DFT (r2SCAN) run on K5EuMo4O16 in P2/m finished: magnetisation = 0.16 T